First-principles data

When a (10-10) thin film of CoPt2O6 (cobalt platinum oxide) (about 13 Å thick (on the ordered crystal's own axes), with Se for the outermost O) is calculated with r2SCAN, the WF is 5.62 eV.
We ran HISS on a (110) slab of LaCuO3 (lanthanum copper oxide) [Pbcm] (7.6 Å film) (remark: doubtful: it includes the strain energy of another functional's geometry) and found that its specific surface energy is 1.15 J/m^2.